Simulation summary

When a Zn atom (bonded to 4 O; 2.70 Å from the defect) at an O vacancy holding one H (charge +1; as H on metal; the missing O was bonded to 1 In, 2 Ga and 1 Zn; nearest metals Ga at 1.7 Å, In at 2.5 Å, Ga at 2.6 Å, Zn at 2.7 Å and Ga at 3.4 Å) in low-density amorphous InGaZnO4 (5.53 g/cm³) is calculated with r2SCAN (remark: such values missed their lab check; a learned potential made the glass), the C_Q(⁶⁷Zn) is -35.1 MHz and the electric field gradient asymmetry parameter is 0.22.

We ran transition-state theory on r2SCAN+rVV10 on the reaction WCl5 → WCl4* + Cl* at a full inhibitor layer of bis(dimethylamino)dimethylsilane (bound by SiMe2(NMe2)2 → SiC4H12N* + C2H6N*; 1.3 per nm²) on bare tungsten(110) (cell footprint 1.48 nm², gas pressure set to 10 Pa) (remark: not checked against measurements; from a constrained structure, not a true saddle; the adsorbed precursor is ionized, so this holds only at about one per cell; the rate leaves out the wait in a deeper state, so may be far too fast; the top may be a constrained point on the way into the layer; with estimated vibrations) and found that its log10 of the site-normalised net rate (s⁻¹) at 250 °C, parallel reactions not considered is 4.1, its log10 of the site-normalised net rate (s⁻¹) at 400 °C, parallel reactions not considered is 4.0 and its log10 of the site-normalised net rate (s⁻¹) at 550 °C, parallel reactions not considered is 4.0.

We ran ωB97M-V//ωB97X-D3(BJ) on gaseous GaCl(OPh) (name: chloro(phenoxo)gallium) (remark: not checked against measurements) and found that its adiabatic ionization energy (rearranged cation) is 7.37 eV.

When the reaction O-H* + GaMe3 → O-GaMe2* + CH4 (GaMe3 = trimethylgallium) on amorphous HfO2 with 6.7 OH per nm² (1.19 nm² cell) is calculated with r2SCAN+rVV10 (remark: one patch of a glass that a learned potential made), the r(Ga–O) for the bond formed, product structure is 1.97 Å.

We ran LAK + Boltzmann transport with a constant relaxation time on Cr3Si-type Mo3Pt (r2SCAN-relaxed structure) (remark: the same calculation in r2SCAN missed its lab check on Hall coefficients for a constant mean free path; the lattice has imaginary phonons at 295 K in one or more functionals) and found that its initial slope dρ_H/dB of the ordinary Hall resistivity at 295 K (negative if electron-like) is -1.63 ×10⁻¹⁰ m³/C.

When CHNH* → CNH* + H* on the Ni/Si-terminated NiSi(010) surface (lattice parameters b < a < c) is calculated with harmonic transition-state theory on rev-vdW-DF2 (remark: this method missed its lab check on barriers), the log10 of the forward rate constant in s⁻¹ at 200 °C is 0.9, the log10 of the forward rate constant in s⁻¹ at 300 °C is 3.0, the log10 of the forward rate constant in s⁻¹ at 400 °C is 4.5 and the log10 of the reverse rate constant in s⁻¹ at 300 °C, per site at unit coverages is 7.3.

When an inhibitor layer of phenol (bound by phenol + OH* → C6H5O* + H2O) on amorphous SiO2 with 4.1 OH/nm² (1.45 nm² supercell) is calculated with optB88-vdW//r2SCAN+rVV10 (remark: r2SCAN+rVV10 missed its lab check on layers' densities and losses; one patch of a glass that a learned potential made; the slab has a lower form; this layer may not form), the reaction energy per additional molecule on increasing the coverage from 0 to 0.7 nm⁻² is -0.41 eV, the reaction energy per additional molecule on increasing the coverage from 0.7 to 1.4 nm⁻² is -0.22 eV, the reaction energy per additional molecule on increasing the coverage from 1.4 to 2.1 nm⁻² is -0.13 eV, the reaction energy per additional molecule on increasing the coverage from 2.1 to 2.8 nm⁻² is -0.43 eV, the reaction energy per additional molecule on increasing the coverage from 2.8 to 3.4 nm⁻² is -0.37 eV and the reaction energy per additional molecule on increasing the coverage from 3.4 to 4.1 nm⁻² is 0.06 eV.

When one H2 molecule on free-standing graphene with a divacancy whose 4 rim atoms are replaced by O is calculated with r2SCAN+rVV10 (remark: r2SCAN+rVV10 missed its lab check on the few such cases measured), the energy at the top of the permeation barrier, measured from the gas-phase level is 2.14 eV, the adsorption energy at the physisorption minimum (negative for binding) is -0.066 eV and the activation energy for permeation from the physisorbed state is 2.20 eV.

We ran HSE06 on Cu at the Cd position in greenockite (CdS) (remark: this charge state isn't settled) and found that its nearest-neighbour Cu–S distance, charge state +2 is 2.25 Å, its displacement of Cu from the lattice site in charge state +2 is 0.28 Å, its nearest-neighbour Cu–S distance, charge state 0 is 2.31 Å, its displacement of Cu from the lattice site in charge state 0 is 0.01 Å, its nearest-neighbour Cu–S distance, charge state -1 is 2.35 Å and its displacement of Cu from the lattice site in charge state -1 is 0.03 Å.

When layered hexagonal ZnO doped with 66.7 cat% Mg, held flat (on a wurtzite-phase (0001) template at -1% epitaxial strain, single quasirandom Mg32Zn16O48 supercell) is calculated with LDA (remark: not checked against measurements), the total energy relative to the wurtzite-structure film is 199.6 meV per formula unit.

When Si0.5Ge0.5(100)-(2×1) with H-capped dimers (one H per dimer atom) and adsorbed O3 (adsorbed without dissociation, 0.82/nm²) is calculated with ωB97M-V//r2SCAN+rVV10 (remark: not checked against measurements; one random arrangement of the alloy; at best metastable, as a reacted form is lower in r2SCAN+rVV10; a bond of the surface opens), the E_ads (negative for stable adsorption) is -3.55 eV.

When Lu-doped wurtzite Al0.75Sc0.25N with Lu on 2.08% of cation sites (0 GPa, Al35Sc12LuN48 quasirandom supercell, single configuration) is calculated with LDA (remark: the same calculation in r2SCAN+rVV10 missed its lab check), the ion-clamped dielectric constant perpendicular to c is 5.21 and the out-of-plane optical dielectric constant (parallel to c) is 5.47.

When the reaction N-SiH2(NEt2)* + N → N-SiH2(NEtCHMe)* + NH (hydrogen abstraction by a radical; following N-H* + SiH2(NEt2)2 → N-SiH2(NEt2)* + HNEt2; the grafted Si is bonded to one NH of the surface) on β-Si3N4(0001) with 6.0 NH2 and 6.0 NH per nm² (1.50 nm² cell) is calculated with rev-vdW-DF2//r2SCAN+rVV10 (remark: not checked against measurements), the E_rxn (non-interacting reactants to non-interacting products) is 0.28 eV, the reaction energy ΔEr before product desorption, referenced to the separated reactants is 0.08 eV and the gaseous product desorption energy is 0.20 eV.

We ran PW6B95-D3(BJ)//ωB97X-D3(BJ) on the gas-phase reaction Hf(CH3)2Cp2 + cyclo[OSiH2OSiH2OSiH2OSiH2] → Hf(OSiH2OSiH2OSiH2OSiH2CH3)(CH3)Cp2 (second reactant: a molecular model of a siloxane ring of four Si; surface modeled: silica) (remark: not checked against measurements) and found that its ΔH_rxn at 298 K is -102.8 kJ mol⁻¹.

When dissociative ionization of gaseous GeF(OH)3 into Ge(OH)3 + F⁺ + 2 e⁻ by electron impact is calculated with CCSD(T)//ωB97X-D3(BJ) (remark: not checked against measurements), the 0 K thermochemical threshold energy is 22.94 eV.

When AlMe2Cl adsorbed on GaN(0001), with three F for every four top Ga atoms (adsorbed without dissociation, 0.95/nm²) is calculated with HSE06-D3//r2SCAN+rVV10 (remark: not checked against measurements; the slab has an unscreened polarization field; counts from the monomer, though the vapour can be largely dimers; at best metastable, as a reacted form is lower in r2SCAN+rVV10; a bond of the surface opens), the E_ads (negative for stable adsorption) is -3.45 eV.